First-principles data

Task: estimate the rev-vdW-DF2 result for the band of the antisymmetric C-H stretch of CH3 bonded to N (the lower in wavenumber of 2 such; 7 modes per cell) at the reacting site before the step O-Mo(NMe2)3* → O-MoH(NMe2)2* + MeN=CH2 (earlier: Mo(NMe2)4 binds at O-H and loses NMe2 as HNMe2) on α-cristobalite SiO2(101) slab bearing 4.9 single silanols (≡Si-OH) per square nanometer of surface (simulation cell of 1.6 nm²).
Answer: average length of the stretching bonds 1.108 Å